At the r2SCAN+rVV10 level, MgNi2Bi4 in Cmcm shows a magnetic moment of 0.0 μB/atom.

At the DFT (PBE) level, Cs$_4$PdSn$_4$ in No. 15 shows a magnetic moment of 0.0 μB/atom.

At the DFT (PBE) level, YRu$_4$B$_4$ in No. 86 shows a magnetic moment of 0.0 μB/atom.

According to DFT (r2SCAN), LiAg2F4 in C2/c (remark: the magnetic order is undecided) has a magnetic moment of 0.0 μB/atom.